Compound; Symmetry; Functional; Formation energy [eV/atom]
CaY2Au2AgIn3; Cm; PBEsol; -0.69
Y2ScInN4; Cmmm; LDA; -1.56